Simulation summary

wurtzite GaN, Al-Li pair (AlGa–LiGa), charge 0, spin 1, about C1 symmetry, nucleus: Ga with 4 N at 1.93 to 1.95 Å, 1.95 Å from the atom with the most spin, the lower in isotropic coupling's size of 2 such / r2SCAN on HSE06 geometries / nuclear quadrupole coupling constant (NQCC) of gallium-69: 11.6 MHz / site spin magnetisation (Voronoi-cell integration): -0.006 electrons
beta-Ga2O3, Sr substitutional on Ga (SrGa), charge 0, spin 1/2, on the Ga site with 6 O at a mean 2.00 Å, about C1 symmetry, nucleus: Ga with 6 O at 1.93 to 2.08 Å, 3.25 Å from the atom with the most spin / PBEsol on HSE06 geometries (remark: a lower, rearranged state exists) / nuclear quadrupole coupling constant (NQCC) of gallium-69: 8.93 MHz / site spin magnetisation (Voronoi-cell integration): -0.002 electrons